Compound & Symmetry & Case & Theory & Remark & Result \\
\hline
P6$_{3}$mc Ru$_{7}$B$_{3}$(10$\bar{1}$0)/I$\bar{4}$2d SiO$_{2}$(100) interface & - & - & r2SCAN+rVV10 & - & interfacial dipole -0.73 eV \\
cubic In$_{2}$O$_{3}$ & - & As at an interstitial site & r2SCAN with HSE06 band edges & - & ε(3+/2+) − E$_{v}$ 2.37 eV; E$_{c}$ − ε(3+/2+) 0.23 eV; ε(2+/+) − E$_{v}$ 2.50 eV; E$_{c}$ − ε(2+/+) 0.10 eV \\
LaGeBO$_{5}$ stillwellite & P3$_{1}$ & Al-for-Ge substitution, optimal growth conditions for forming the defect & r2SCAN with HSE06 band edges & - & ΔH$_{f}$ (E$_{F}$ = E$_{VBM}$ + E$_{g}$/2) 0.18 eV \\
Ag$_{7}$Au$_{2}$In$_{2}$ & C2/m & - & r²SCAN & - & V$_{zz}$(Au) 13.4 ×10²¹ V/m²; EFG asymmetry parameter η at the Au site 0.04; unsigned quadrupole coupling constant (QCC) of Au 177 MHz; highest-frequency Au NQR line 88.6 MHz \\
Ba$_{3}$In$_{2}$O$_{6}$ & I4/mmm & Mg-for-In substitution, optimal growth conditions for forming the defect & r2SCAN with HSE06 band edges & - & formation energy in the 0 charge state with the Fermi level at the valence band maximum 1.02 eV; formation energy in the -1 charge state with the Fermi level at the valence band maximum 1.68 eV \\
KSe$_{3}$ & C2 & - & r2SCAN with spin–orbit coupling & The undoped crystal's own electrons and holes change the coefficient by 10 μV/K or more up to 10¹⁸ per cm³ at 600 K and up to 10¹⁹ at 900 K, and the second set's often at heavier doping and lower temperature too. Those values, of which some even have their sign reversed, hang on the gap, and on giving electrons and holes the same relaxation time. r2SCAN usually makes a gap too narrow. HSE06 gives these bands a gap of 1.12 eV & thermoelectric power of the undoped crystal at 600 K with density-of-states scattering -9 μV K⁻¹ \\
ThCr2Si2-type BaCu$_{2}$S$_{2}$ & - & - & HSE06 with spin–orbit coupling & - & intrinsic a-axis thermopower at 900 K -566 μV K⁻¹; undoped thermopower at 900 K with ∇T along c 661 μV K⁻¹ \\
amorphous Se$_{87}$Te$_{7}$As$_{6}$ & - & - & r²SCAN & a learned potential made the glass & static k value 9.037 \\
Nb(110) on LaGaO3(010) (orthorhombic perovskite structure) & - & - & r2SCAN+rVV10 & the interface didn't stay intact & interfacial distance 1.04 Å \\
PuNi4Au & F-43m & 197Au Mössbauer spectrum & r²SCAN & - & Au quadrupole splitting 0.07 mm/s; V$_{zz}$(Au) 0.66 ×10²¹ V/m²; EFG asymmetry parameter η at the Au site 0.00 \\
LaV$_{2}$O$_{6}$(IO$_{3}$) & Pbcm & La-on-vanadium antisite, Wyckoff site 4c, atomic coordinates 0.47, 0.25, 0 & r2SCAN with HSE06 band edges & - & ε(2+/+) − E$_{v}$ 1.01 eV; E$_{c}$ − ε(2+/+) 2.94 eV \\
LaY$_{3}$Co$_{8}$ & R3m & - & r2SCAN with spin–orbit coupling & - & orbital moment of La for c-axis magnetisation -0.023 μ_B; orbital contribution to the La magnetic moment with spins oriented along the a axis -0.019 μ_B \\
V6FePt & Pm-3 & - & r²SCAN & - & Néel temperature 158 K; MFA critical temperature T$_{c}$ 233 K \\
Pd$_{6}$PtIn$_{2}$ & Fmmm & - & r²SCAN & - & V$_{zz}$(Pt) 6.98 ×10²¹ V/m²; EFG asymmetry parameter η at the Pt site 0.87 \\
AmVSiO5 & P-1 & - & r2SCAN+U shifted to the HSE06 gap & - & direct optical absorption coefficient α at λ = 589 nm 11 per μm \\
amorphous Hf$_{0.3333}$O$_{0.6667}$ & - & Co-for-Hf substitution, avg. over sites & HSE06 & this method failed its lab check; a learned potential made the glass & U_eff (q = -2) 2.86 eV \\